Simulation summary

compound	system	theory	remark	core-level N 1s binding-energy shift (relative to N bonded to 2 C and Ta in gaseous Ta(NMe2)5, a mean over 5 such atoms, after adding the adsorbate-free surface's work function) [eV]
clean (010)-oriented NiSi surface (Pnma convention, b shorter than a and c)	N atom (in C2H6N; bonded to 2 C, and to Si and Ni of the surface) of reacted Ta(NMe2)5 (split into C8H24N4Ta (on Ni and Si) and C2H6N (on Ni and Si)), surface coverage 0.44 nm⁻²	RPBE ΔSCF on r2SCAN+rVV10 geometries	not checked against measurements; the thin slab distorts; the surface is metastable, as it has a lower form; other products may be lower	0.63